Calculated properties

Crystal  Space group  Case  Method  Remark  Atomic volume [A^3/atom]
CaO2  C2/c  -1.5% biaxial strain in the (001) plane  r²SCAN  -  12
CuAgAu  No. 44  -  SevenNet-l3i5 (machine-learned potential)  doubtful: it relaxed to a cell whose proportions differ from the given one's by over 8%  16